First-principles data

r2SCAN+rVV10 with HSE06 band edges predicts that the CaSnO₃(010) (Pnma)/HoN(100) (Fm3̄m) heterointerface (remark: 4f levels left out) has a valence band offset Ev(CaSnO₃) − Ev(HoN) of -2.16 eV and a conduction band offset Ec(CaSnO₃) − Ec(HoN) of 1.22 eV.